Simulation summary

When Zr5In6 (No. 71) is calculated with r²SCAN, the product of resistivity and electron mean free path along the least favourable axis is 45.1 ×10⁻¹⁶ Ω m². We ran r²SCAN on Ca2AuAl (Amm2) and found that its product of resistivity and electron mean free path along the least favourable axis is 23.1 ×10⁻¹⁶ Ω m². When Pt3CuB (No. 12) is calculated with r²SCAN, the number of 5d electrons per platinum atom in filled states is 8.9, the barycentre of the filled part of the Pt 5d band referenced to the Fermi energy is -3.74 eV, the number of 3d electrons per copper atom in filled states is 9.8, the barycentre of the filled part of the Cu 3d band referenced to the Fermi energy is -1.93 eV, the number of 2p electrons per boron atom in filled states is 2.5 and the barycentre of the filled part of the B 2p band referenced to the Fermi energy is -5.60 eV. When Li2V2O3(PO4)2 (P21212) is calculated with r²SCAN, the energy separation between the two highest valence bands is 0.00 eV.